Calculated properties

HSE predicts that a pair made of a tungsten dopant on a hafnium site and an yttrium dopant on a hafnium site (WHf–YHf) in monoclinic HfO2 (charge -1, spin 1, about C1 symmetry, nucleus: O with 1 W at 1.99 Å, 1 Hf at 2.03 Å and 1 Y at 2.29 Å, 1.99 Å from the atom with the most spin) has a ¹⁷O isotropic hyperfine coupling constant of 0.14 MHz, a ¹⁷O anisotropic hfi parameter (A∥ − a)/2 of -2.65 MHz, an oxygen-17 quadrupole coupling constant (QCC) of -2.84 MHz, a η_Q of 0.48, an atomic spin population (Voronoi partitioning) of 0.064 electrons and a p-projected spin magnetization within the atom's PAW sphere of 0.017 electrons.
PBEsol on HSE06 geometries gives a pair made of a scandium dopant on a zirconium site and a vacancy on the oxygen sublattice (ScZr–VO) in monoclinic ZrO2 (P2_1/c) (charge +2, spin 1/2, on the O site with 3 Zr at a mean 2.09 Å, about C1 symmetry, nucleus: O with 2 Zr at 2.05 to 2.18 Å and 1 Sc at 2.11 Å, 2.51 Å from the atom with the most spin) a ¹⁷O isotropic hyperfine coupling constant of -17.5 MHz, a ¹⁷O anisotropic hfi parameter (A∥ − a)/2 of -26.2 MHz, an oxygen-17 quadrupole coupling constant (QCC) of 2.03 MHz and an atomic spin population (Voronoi partitioning) of 0.171 electrons.
PBEsol on HSE06 geometries gives a nickel dopant on an aluminum site (NiAl) in sapphire (Al2O3) (charge 0, spin 1/2, about C1 symmetry, nucleus: O with 3 Al at 1.84 to 1.94 Å and 1 Ni at 1.94 Å, 1.94 Å from the atom with the most spin) a ¹⁷O isotropic hyperfine coupling constant of -36.1 MHz, a ¹⁷O anisotropic hfi parameter (A∥ − a)/2 of -10.6 MHz and an atomic spin population (Voronoi partitioning) of 0.058 electrons.
HSE predicts that a technetium dopant on a titanium site (TcTi) in rutile TiO2 (charge +2, spin 1/2, about C2 symmetry, nucleus: O with 1 Tc at 1.74 Å and 2 Ti at 2.20 Å, 1.74 Å from the atom with the most spin) has a ¹⁷O isotropic hyperfine coupling constant of 4.18 MHz, a ¹⁷O anisotropic hfi parameter (A∥ − a)/2 of 2.66 MHz, an oxygen-17 quadrupole coupling constant (QCC) of -0.87 MHz, a η_Q of 0.36, an atomic spin population (Voronoi partitioning) of -0.032 electrons and a s-projected spin magnetization within the atom's PAW sphere of -0.001 electrons.
r²SCAN on HSE06 geometries predicts that a pair made of a lanthanum dopant on a hafnium site and a tantalum dopant on a hafnium site (LaHf–TaHf) in ordered Hf0.5Zr0.5O2 (Pc) (polar orthorhombic phase, Hf and Zr in alternate (001) planes, charge +1, spin 1/2, about C1 symmetry, nucleus: O with 1 O at 2.08 Å, 2 Hf at 2.21 to 2.25 Å and 2 Zr at 2.22 to 2.33 Å, 2.08 Å from the atom with the most spin) (remark: a lower, rearranged state exists; in a test radical the isotropic part was over 25% off the all-electron value) has a ¹⁷O isotropic hyperfine coupling constant of -84.3 MHz and a ¹⁷O anisotropic hfi parameter (A∥ − a)/2 of -63.1 MHz.
PBEsol on HSE06 geometries predicts that an iron dopant on a germanium site (FeGe) in rutile GeO2 (charge +1, spin 3/2, about D2h symmetry, nucleus: O with 1 Fe at 1.84 Å and 2 Ge at 1.90 to 1.97 Å, 1.84 Å from the atom with the most spin, mean of 4 alike) (remark: not a gapped ground state in this method) has a ¹⁷O isotropic hyperfine coupling constant of -2.47 MHz, a ¹⁷O anisotropic hfi parameter (A∥ − a)/2 of -6.43 MHz, an oxygen-17 quadrupole coupling constant (QCC) of 6.46 MHz and an atomic spin population (Voronoi partitioning) of 0.106 electrons.
DD-PBE0 on HSE06 geometries predicts that a pair made of an aluminum dopant on an yttrium site and a zirconium dopant on an yttrium site (AlY–ZrY) in cubic Y2O3 (Ia-3) (charge 0, spin 1/2, on the Y site with 6 O at a mean 2.28 Å and the Y site with 6 O at a mean 2.28 Å, about C1 symmetry, nucleus: O with 4 Y at 2.23 to 2.29 Å, 2.27 Å from the atom with the most spin) has a ¹⁷O isotropic hyperfine coupling constant of -15.2 MHz, a ¹⁷O anisotropic hfi parameter (A∥ − a)/2 of -3.61 MHz, an oxygen-17 quadrupole coupling constant (QCC) of -0.80 MHz and an atomic spin population (Voronoi partitioning) of 0.066 electrons.
DD-PBE0 on HSE06 geometries gives Zn on Mg's site in MgO (Fm-3m) (charge +1, spin 1/2, about D2h symmetry, nucleus: O with 1 Zn at 2.02 Å and 5 Mg at 2.13 to 2.23 Å, with the most spin, mean of 2 alike) a ¹⁷O isotropic hyperfine coupling constant of -29.9 MHz, a ¹⁷O anisotropic hfi parameter (A∥ − a)/2 of -41.4 MHz, an oxygen-17 quadrupole coupling constant (QCC) of -6.85 MHz and an atomic spin population (Voronoi partitioning) of 0.253 electrons.
HSE predicts that P on Si's site next to Y on Hf's site in HfSiO4 (I41/amd) (charge -1, spin 1/2, about C1 symmetry, nucleus: O with 1 P at 1.61 Å and 2 Hf at 2.19 to 2.30 Å, 1.61 Å from the atom with the most spin) (remark: this charge is never the stable one) has a ¹⁷O isotropic hyperfine coupling constant of -29.2 MHz, a ¹⁷O anisotropic hfi parameter (A∥ − a)/2 of -5.64 MHz, an oxygen-17 quadrupole coupling constant (QCC) of -5.82 MHz, a η_Q of 0.44, an atomic spin population (Voronoi partitioning) of 0.037 electrons and a s-projected spin magnetization within the atom's PAW sphere of 0.003 electrons.
HSE gives a pair made of a lithium dopant on a gallium site and a nitrogen dopant on an oxygen site (LiGa–NO) in β-Ga2O3 (C2/m) (charge 0, spin 1/2, on the O site with 3 Ga at a mean 1.91 Å and the Ga site with 6 O at a mean 2.00 Å, about C1 symmetry, nucleus: O with 1 N at 1.36 Å and 1 Ga at 1.96 Å, 1.36 Å from the atom with the most spin) a ¹⁷O isotropic hyperfine coupling constant of -27.1 MHz, a ¹⁷O anisotropic hfi parameter (A∥ − a)/2 of -41.1 MHz, an oxygen-17 quadrupole coupling constant (QCC) of -11.3 MHz, a η_Q of 0.13, an atomic spin population (Voronoi partitioning) of 0.222 electrons and a s-projected spin magnetization within the atom's PAW sphere of 0.004 electrons.